r2SCAN+U predicts that monoclinic Fe2O3 (C2/m, No. 12) has a magnetic moment of 0.2 μB per atom. As measured, Fe2O3 (γ) has a saturation moment per atom of 0.472 μB (4.2 K).
HSE06 hybrid DFT predicts that vacancy-ordered double perovskite Rb2TeCl6 (Fm-3m, No. 225) has a calculated least direct gap of 3.45 eV.
the filling of voids (a learned potential's choice of filling) predicts that cubic VPbF6 (Fm-3m, No. 225) (element: K) has a K atoms taken up per formula unit of 1.
HSE06 hybrid DFT predicts that triclinic Cr3O8 (P-1, No. 2) has a largest atomic moment of 1.62 μB and a magnetisation of 0.00 T.
r2SCAN meta-GGA predicts that triclinic Ti3Mg2N5 (P-1, No. 2) has a magnetic moment of 0.0 μB per atom.
vdW-DF3-opt2 gives monoclinic LaCO (C2/m, No. 12) a magnetic moment of 0.0 μB per atom.
r2SCAN+rVV10 predicts that CsTl2SbF6 (R3) has a magnetic moment of 0.0 μB per atom.
r2SCAN+rVV10 predicts that triclinic Fe3Ag2Cl13 (P1, No. 1) has a largest atomic moment of 3.67 μB, a magnetisation of 0.32 T and a lead of parallel spins over the best other order of 39 meV per magnetic atom.